At the r2SCAN meta-GGA level, Mn at the Σ11 (113)[1-10] symmetric tilt grain boundary in fcc Rh (substituting for Rh, 8.35 solute atoms per nm²) shows a nearest-neighbor Mn-Rh distance (shortest) of 2.50 Å, a min. Mn-Mn interatomic distance, d<sub>min</sub> of 2.69 Å, a QTAIM (Bader) atomic charge of the Mn solute of 0.80 e, a solute-induced expansion normal to the boundary (relative to the clean boundary) of -0.02 Å and a magnetic moment of the Mn solute of 3.72 μ_B.